compound & system & theory & remark & work function change upon coating [eV] \\
\hline
adsorbate-free Cu(100) surface & ordered monolayer of the sulfonic acid C12H26O3S (R-SO3H → RSO3* + ½ H2, R = dodecyl), 5.26 molecules per square nanometre, with 2 in the computational cell & r²SCAN+rVV10 on rev-vdW-DF2 geometries & this kind of calculation missed its lab check; such changes were mostly too negative & -1.52 \\
bare Mo(110) & ordered monolayer of the alkyne C20H38 (R-C≡CH → RCC* + ½ H2, R = octadecyl), 3.58 molecules per nm², 1 per cell & optB88-vdW on rev-vdW-DF2 geometries & this kind of calculation missed its lab check; such changes were mostly too negative; noisy by about 0.05 eV & -0.84 \\